Compound & Space group & Method & Result \\
\hline
Cu2Ni15La2 & R-3m, No. 166 & r²SCAN & La 5d orbital occupancy per atom 2.5; lanthanum 5d band centre (filled states only, Fermi level at zero) -2.92 eV; La 4f orbital occupancy per atom 0.2; lanthanum 4f band centre (filled states only, Fermi level at zero) -1.89 eV; Ni 3d orbital occupancy per atom 8.8; nickel 3d band centre (filled states only, Fermi level at zero) -2.00 eV \\
PtBa2 & P-3m1, No. 164 & r2SCAN+rVV10 & Ba 5p orbital occupancy per atom 6.0; barium 5p band centre (filled states only, Fermi level at zero) -14.12 eV; Pt 5d orbital occupancy per atom 9.5; platinum 5d band centre (filled states only, Fermi level at zero) -2.96 eV \\
A-type dysprosia & - & r²SCAN & Dy 5d orbital occupancy per atom 1.2; mean energy of the filled dysprosium 5d states measured from the valence band edge -2.41 eV; O 2p orbital occupancy per atom 4.9; mean energy of the filled oxygen 2p states measured from the valence band edge -1.73 eV \\
C7H4AgNO5 & P2_1/c, No. 14 & r2SCAN+rVV10 & N 2p orbital occupancy per atom 1.8; mean energy of the filled nitrogen 2p states measured from the valence band edge -7.75 eV; H 1s orbital occupancy per atom 0.6; mean energy of the filled hydrogen 1s states measured from the valence band edge -6.23 eV \\